Simulation summary

PBE gives the (001) surface plane of C54 titanium disilicide (d_slab = 17.0 Å) (remark: doubtful: it includes the strain energy of another functional's geometry) a surface energy γ of 1.87 J/m2.
MACE-MPA-0 (machine-learned potential) predicts that the (001) surface plane of beta-manganese monoboride (d_slab = 4.1 Å) has a surface energy γ of 2.95 J/m2.
PBE predicts that the (11-20) surface of IrCoSi4 (space group R-3m) (5.8 Å film) (remark: doubtful: it includes the strain energy of another functional's geometry) has a surface energy γ of 1.43 J/m2.
PET-OMAD-S (machine-learned potential) gives the (010) surface plane of Ta₂AsP (space group Imm2) (d_slab = 8.5 Å) a surface energy γ of 2.70 J/m2.